First-principles data

Task: estimate the r2SCAN+rVV10 result for Gd2ICl5 in Pm.
Answer: nearest neighbours (Gd–Cl) 2.74 Å and nearest neighbours (Gd–I) 3.13 Å

Task: estimate the r2SCAN+rVV10 result for ordered Cs₁.₅Na₀.₅Te in No. 72.
Answer: nearest neighbours (Na–Te) 3.19 Å and nearest neighbours (Cs–Te) 3.70 Å

Task: estimate the r2SCAN+rVV10 result for C₁₄H₁₂N₄O₅ in No. 2.
Answer: nearest neighbours (H–N) 1.02 Å, nearest neighbours (C–H) 1.08 Å, nearest neighbours (O–N) 1.23 Å, nearest neighbours (C–N) 1.29 Å, nearest neighbours (C–O) 1.35 Å and nearest neighbours (C–C) 1.37 Å

Task: estimate the DFT (r2SCAN) result for Sc8C3Se2 in C2/m.
Answer: nearest neighbours (Sc–C) 2.28 Å and nearest neighbours (Sc–Se) 2.65 Å

Task: estimate the DFT (r2SCAN) result for MoZnZr₂ in No. 123.
Answer: nearest neighbours (Zr–Mo) 2.86 Å and nearest neighbours (Zr–Zn) 2.93 Å

Q: What does r2SCAN+rVV10 give for Ag₂Cl₂ITl in No. 11?
A: The nearest neighbours (Ag–Cl) is 2.59 Å, the nearest neighbours (Ag–I) is 2.86 Å and the nearest neighbours (Tl–Cl) is 2.99 Å.

Q: What does r2SCAN+rVV10 give for BiLa₄OSn in No. 63?
A: The nearest neighbours (La–O) is 2.37 Å, the nearest neighbours (La–Sn) is 3.30 Å and the nearest neighbours (La–Bi) is 3.40 Å.

Task: estimate the DFT (r2SCAN) result for CuInNd in No. 189.
Answer: nearest neighbours (Cu–In) 2.77 Å and nearest neighbours (Nd–Cu) 3.06 Å

Task: estimate the r2SCAN+rVV10 result for Cl₈Cs₃Re in No. 186.
Answer: nearest neighbours (Re–Cl) 2.33 Å and nearest neighbours (Cs–Cl) 3.19 Å

Q: What does DFT (r2SCAN) give for AgCaCuGa₂ in No. 119?
A: The nearest neighbours (Ga–Ga) is 2.51 Å, the nearest neighbours (Ag–Ga) is 2.53 Å, the nearest neighbours (Cu–Ga) is 2.53 Å and the nearest neighbours (Ca–Ga) is 3.28 Å.

Task: estimate the DFT (r2SCAN) result for Ni₄Pd₃Pt₂ in No. 12.
Answer: nearest neighbours (Ni–Pd) 2.58 Å and nearest neighbours (Ni–Pt) 2.59 Å

Q: What does DFT (r2SCAN) give for F₆OsYb in No. 225?
A: The nearest neighbours (Os–F) is 1.99 Å and the nearest neighbours (Yb–F) is 2.19 Å.

Task: estimate the r2SCAN+rVV10 result for C₁₁H₁₂N₂O₃S in No. 2.
Answer: nearest neighbours (H–N) 1.02 Å, nearest neighbours (C–H) 1.08 Å, nearest neighbours (C–O) 1.23 Å, nearest neighbours (C–N) 1.32 Å, nearest neighbours (C–C) 1.39 Å and nearest neighbours (C–S) 1.75 Å

Task: estimate the DFT (r2SCAN) result for GeZr₃ in No. 82.
Answer: nearest neighbours (Zr–Ge) 2.78 Å

Task: estimate the r2SCAN+rVV10 result for AlCa₂Pd in No. 160.
Answer: nearest neighbours (Pd–Al) 2.47 Å, nearest neighbours (Ca–Pd) 3.16 Å and nearest neighbours (Ca–Al) 3.17 Å

Task: estimate the DFT (r2SCAN) result for N₃NbSr₂ in No. 36.
Answer: nearest neighbours (Nb–N) 1.93 Å and nearest neighbours (Sr–N) 2.53 Å

Q: What does r2SCAN+U+rVV10 give for F₅H₈N₂Ti in No. 62?
A: The nearest neighbours (N–H) is 1.02 Å, the nearest neighbours (H–F) is 1.83 Å and the nearest neighbours (Ti–F) is 1.89 Å.

Task: estimate the r2SCAN+rVV10 result for BaBr₆CdRb₂ in No. 14.
Answer: nearest neighbours (Cd–Br) 2.76 Å, nearest neighbours (Ba–Br) 3.15 Å and nearest neighbours (Rb–Br) 3.39 Å

Task: estimate the DFT (r2SCAN) result for FeIr₉Ti₂ in No. 123.
Answer: nearest neighbours (Fe–Ir) 2.70 Å, nearest neighbours (Ir–Ir) 2.70 Å and nearest neighbours (Ti–Ir) 2.71 Å

Q: What does DFT (r2SCAN) give for C₃MnN₃Na in No. 148?
A: The nearest neighbours (C–N) is 1.17 Å, the nearest neighbours (Mn–C) is 1.93 Å, the nearest neighbours (Mn–N) is 2.20 Å and the nearest neighbours (Na–N) is 2.45 Å.

Task: estimate the r2SCAN+U result for Bi4CoFe3O8(AsO4)4 in P-1.
Answer: nearest neighbours (As–O) 1.66 Å, nearest neighbours (Co–O) 1.74 Å, nearest neighbours (Fe–O) 1.96 Å and nearest neighbours (Bi–O) 2.15 Å

Task: estimate the DFT (r2SCAN) result for HfMoTi in No. 38.
Answer: nearest neighbours (Ti–Mo) 2.57 Å, nearest neighbours (Mo–Mo) 2.60 Å and nearest neighbours (Hf–Ti) 3.06 Å

Q: What does r2SCAN+rVV10 give for cyclopentadienylzirconium tribromide in No. 2?
A: The nearest neighbours (C–H) is 1.08 Å, the nearest neighbours (Zr–C) is 2.49 Å and the nearest neighbours (Zr–Br) is 2.60 Å.

Q: What does r2SCAN+U give for Cr₃O₂₄P₆Ti in No. 1?
A: The nearest neighbours (P–O) is 1.51 Å, the nearest neighbours (Cr–O) is 1.78 Å and the nearest neighbours (Ti–O) is 1.91 Å.

Task: estimate the r2SCAN+rVV10 result for KRbS₄Sb₂ in No. 5.
Answer: nearest neighbours (Sb–S) 2.44 Å, nearest neighbours (K–S) 3.24 Å and nearest neighbours (Rb–S) 3.25 Å

Task: estimate the DFT (r2SCAN) result for FeGe₃Y₃ in No. 12.
Answer: nearest neighbours (Fe–Ge) 2.42 Å, nearest neighbours (Ge–Ge) 2.71 Å and nearest neighbours (Y–Ge) 2.93 Å

Task: estimate the DFT (r2SCAN) result for Ni2Zn2Ga in C2/m.
Answer: nearest neighbours (Ni–Ga) 2.45 Å and nearest neighbours (Zn–Zn) 2.46 Å

Task: estimate the DFT (r2SCAN) result for SrAuZnSn2 in I-4m2.
Answer: nearest neighbours (Au–Sn) 2.75 Å, nearest neighbours (Zn–Sn) 2.75 Å and nearest neighbours (Sr–Sn) 3.58 Å

Q: What does DFT (r2SCAN) give for CuInTi in No. 194?
A: The nearest neighbours (Cu–In) is 2.56 Å and the nearest neighbours (Ti–Ti) is 2.93 Å.

Task: estimate the DFT (r2SCAN) result for O₈Pa₃Th in No. 166.
Answer: nearest neighbours (Pa–O) 2.35 Å and nearest neighbours (Th–O) 2.40 Å

Q: What does DFT (r2SCAN) give for CuLiNa₃O₆Te in No. 5?
A: The nearest neighbours (Te–O) is 1.91 Å, the nearest neighbours (Cu–O) is 2.02 Å, the nearest neighbours (Li–O) is 2.08 Å and the nearest neighbours (Na–O) is 2.27 Å.

Task: estimate the DFT (r2SCAN) result for NTeTi₃ in No. 63.
Answer: nearest neighbours (Ti–N) 2.05 Å and nearest neighbours (Ti–Te) 2.80 Å